Calculated properties

Within r2SCAN, the (110) surface of CrMnRuSb in F-43m (8.6 Å film) is found to have a density of states N(E) averaged over approximately EF ± 0.2 eV of 0.387 states/eV per atom, a spin polarization around the Fermi energy of 84.76 % and a maximum local spin moment of 3.957 Bohr magnetons.
Within r2SCAN, Rh3NiGa2 in No. 164 is found to have a density of states N(E) averaged over approximately EF ± 0.2 eV of 0.491 states/eV per atom, a spin polarization around the Fermi energy of -61.04 % and a maximum local spin moment of 1.043 Bohr magnetons.
a TiW2AgAl5(010) slab in No. 42 (20.2 Å film) was studied in WC, where its density of states N(E) averaged over approximately EF ± 0.2 eV equals 0.708 states/eV per atom.
a Mg2Hf2Ti(110) slab in No. 139 (8.5 Å film) was studied in LDA, where its density of states N(E) averaged over approximately EF ± 0.2 eV equals 1.136 states/eV per atom.
Within HSE06, Ti2PBi in P63/mmc is found to have a density of states N(E) averaged over approximately EF ± 0.2 eV of 0.265 states/eV per atom.
Within HSE06, RuPtNi2 in No. 123 is found to have a density of states N(E) averaged over approximately EF ± 0.2 eV of 0.516 states/eV per atom.
a Hf2Zr7(10-10) slab in No. 189 (14.9 Å film) was studied in r2SCAN, where its density of states N(E) averaged over approximately EF ± 0.2 eV equals 1.263 states/eV per atom.
Within HSE06, the (001) surface of ZrPtSi2 in Cmcm (7.8 Å film) is found to have a density of states N(E) averaged over approximately EF ± 0.2 eV of 0.406 states/eV per atom.